Computed values

C₁₈H₁₀Cl₂N₂O (P-1, #2) was studied in r2SCAN+rVV10, where its mean Bader basin volume (C) equals 9.9 Å³, its mean Bader basin volume (H) equals 6.2 Å³, its mean Bader basin volume (O) equals 16.5 Å³, its mean Bader basin volume (N) equals 21.8 Å³ and its mean Bader basin volume (Cl) equals 29.4 Å³. Mn₅Ge (Cmmm, #65) was studied in DFT (r2SCAN), where its shear modulus equals 50.5 GPa, its Young's modulus equals 123 GPa, its Poisson ratio equals 0.22, its density equals 6.90 g/cm³, its hydrostatic bulk modulus equals 72.5 GPa and its universal anisotropy index equals 2.4. FeZnMg₃₀O₃₂ (P4/mmm, #123) was studied in r2SCAN+U, where its site moments (Fe) equals 3.46 μB. Within DFT (r2SCAN), BiSn₃Pt₁₂ (P4/mmm, #123) is found to have an interband ε2 (3 eV) of 20 and an interband ε2 (5 eV) of 8.6.